Computed values

O_i at the C core of the vacancy-type Frank partial in SiC [P6_3mc] (polytype 4H, Burgers vector b = 1/4[0001], line sense ⟨11-20⟩, fault lying in (0001), best core structure located, defects 12.3 Å apart along the core) was studied in r²SCAN (remark: this method missed its lab check in Si; the clean core has a lower form, which was corrected for), where its binding energy to the dislocation (positive = attractive) at a Fermi level 0.57 eV above the VBM equals 5.37 eV and its binding energy to the dislocation (positive = attractive) at a Fermi level 1.74 eV above the VBM equals 4.27 eV.
Within r²SCAN, Mn on Ga's site at the threading edge (a-type) dislocation in GaN [P63mc] (Burgers vector 1/3⟨11-20⟩, line along [0001], glide plane (1-100), core structure: 8 ring, one defect per 10.4 Å of line) (remark: this method missed its lab check in Si; the clean core has a lower form, which was corrected for) is found to have a binding energy to the dislocation (positive = attractive) for a mid-gap Fermi level, charge state -1 at the core and 0 in the bulk of 1.12 eV, an E_b to the dislocation (q = +1, E_b > 0 attractive) of 1.83 eV, an E_b to the dislocation (q = 0, E_b > 0 attractive) of 1.27 eV and an E_b to the dislocation (q = -1, E_b > 0 attractive) of 1.36 eV.
Cr interstitial at the vacancy-type Frank partial in Si [Fd-3m] (Burgers vector 1/3⟨111⟩, line along ⟨110⟩, fault plane (111), core structure: 5/7 ring, with every atom fourfold, one defect per 15.4 Å of line) was studied in r²SCAN (remark: this method missed its lab check), where its E_b to the dislocation (q = +1, E_b > 0 attractive) equals 0.52 eV and its E_b to the dislocation (q = 0, E_b > 0 attractive) equals 0.90 eV.
Within dielectric-dependent r2SCAN hybrid on r2SCAN geometries, H on N's site at the threading screw (c-type) dislocation in AlN [P63mc] (Burgers vector [0001], line along [0001], lowest core structure found, one defect per 10.0 Å of line) (remark: the same calculation in r2SCAN missed its lab check in Si) is found to have a binding energy to the dislocation (positive = attractive) for a mid-gap Fermi level, charge state 0 at the core and +2 in the bulk of 4.59 eV.
Cr on Ge's site at the 30° Shockley partial in Ge [Fd-3m] (Burgers vector 1/6⟨112⟩, line along ⟨110⟩, glide plane (111), core structure: glide set, with its core atoms paired along the line, one defect per 16.1 Å of line) was studied in dielectric-dependent r2SCAN hybrid on r2SCAN geometries (remark: the same calculation in r2SCAN missed its lab check in Si; an electronic state is unsure), where its E_b to the dislocation (q = -1, E_b > 0 attractive) equals 0.82 eV.
Al-site Cu at the 90° As-core Shockley partial in AlAs [F-43m] (Burgers vector 1/6⟨112⟩, line along ⟨110⟩, glide plane (111), core structure: glide set, with the double-period reconstruction, one defect per 16.1 Å of line) was studied in HSE06 on r2SCAN geometries (remark: the same calculation in r2SCAN missed its lab check in Si; includes the potential of a charged line, which depends on the cell), where its binding energy to the dislocation (positive = attractive) for a mid-gap Fermi level, charge state -2 at the core and -1 in the bulk equals 1.40 eV, its E_b to the dislocation (q = -1, E_b > 0 attractive) equals 0.15 eV and its E_b to the dislocation (q = -2, E_b > 0 attractive) equals 1.40 eV.
N interstitial at the 1/2⟨110⟩ edge dislocation in Ag [Fm-3m] (1/2⟨110⟩(111) slip system, dislocation line along ⟨112⟩, one defect every 9.9 Å along the dislocation) was studied in RPBE on PBEsol geometries (remark: the same calculation in r2SCAN missed its lab check), where its dislocation binding energy E_b (E_b > 0 means attraction) equals 0.24 eV.
Ru_Pt at the 60° 1/2⟨110⟩ dislocation in Pt [Fm-3m] (1/2⟨110⟩(111) slip system, dislocation line along ⟨110⟩, one defect every 8.3 Å along the dislocation) was studied in r2SCAN on PBEsol geometries (remark: this method missed its lab check in other metals; relaxed with another moment than this method's; only the best place tried, as it's hardly bound or is repelled), where its dislocation binding energy E_b (E_b > 0 means attraction) equals -0.01 eV.